copper(II) oxysulfate (Fddd, orthorhombic) / r²SCAN+U / largest altermagnetic band splitting 0.34 eV / mean altermagnetic band splitting 0.067 eV / energy of the lowest non-altermagnetic order relative to the lowest altermagnetic order 3.9 meV per magnetic atom
MnRuTc3V3(02-21) surface (R3m, rhombohedral) / r²SCAN+rVV10 / γ_surf 3.52 J m⁻²
gallium orthovanadate (I-4, tetragonal) / HSE06 / theoretical energy gap 4.99 eV
NaNbO6Rh2 (Pnma, orthorhombic) / r²SCAN+rVV10 / mean atomic volume 11.2 Å^3/atom
Mn7Nb4Zr2(10-14) surface (R-3m, rhombohedral) / r2SCAN / γ_surf 2.12 J m⁻²
AlO6SbSi (P321, trigonal) / r²SCAN+rVV10 / magnetic moment per atom 0.00 μB per atom
BaMgTe4Ti (I-4, tetragonal) / r²SCAN+rVV10 / density 4.66 g cm⁻³ / energy above the lowest-energy combination of other phases 148 meV atom⁻¹ / cohesive energy 3.82 eV per atom
TiW7 (P4/mmm, tetragonal) / r2SCAN / K0 291 GPa
CuNbO4 (P21/m) / r2SCAN / theoretical energy gap 0.85 eV
CIn8 (P4_2/mcm, tetragonal) / r2SCAN / density 6.76 g cm⁻³ / cohesive energy 2.83 eV per atom / density of states at the Fermi level 0.45 per eV per atom
KIrO4 (I41/a) / r2SCAN / magnetic moment per atom 0.00 μB per atom
SrAg2S2 (I41/amd) / r2SCAN / density 5.11 g cm⁻³ / energy above the lowest-energy combination of other phases 5 meV atom⁻¹ / cohesive energy 3.74 eV per atom
CoLi2O2 (P-3m1, trigonal) / HSE06 (remark: the magnetic order is undecided) / magnetic moment per atom 0.00 μB per atom
BeIn2Si5S12 (P1) / r2SCAN / K0 28 GPa
MoNi2S5 (P3m1, trigonal) / r²SCAN+rVV10 / mean atomic volume 16.5 Å^3/atom
CrNaTe2 (P-3m1, trigonal) / r2SCAN / ΔEf -0.77 eV per atom
Li4O5Te (I4/m, tetragonal) / r2SCAN / K0 69 GPa
La4O5 (I4/m, tetragonal) / r2SCAN / mean atomic volume 18.4 Å^3/atom
O5W3 (Pnnm, orthorhombic) / HSE06 / mean atomic volume 12.4 Å^3/atom
Cd3IrO6 (R-3, rhombohedral) / r2SCAN / modulus of rigidity 32 GPa / Young's modulus of elasticity 89 GPa
MnO5ScTi (Pnma, orthorhombic) / r²SCAN+U / magnetic moment per atom 0.00 μB per atom
PbBiOF3 (P4/nmm) / r2SCAN / modulus of rigidity 31 GPa / Young's modulus of elasticity 83 GPa
Mg4Si (R-3m) / r2SCAN / density 1.86 g cm⁻³ / energy above the lowest-energy combination of other phases 134 meV atom⁻¹ / cohesive energy 2.29 eV per atom / density of states at the Fermi level 0.24 per eV per atom
Ag4BaO3 (P-6c2, hexagonal) / r2SCAN / ΔEf -0.80 eV per atom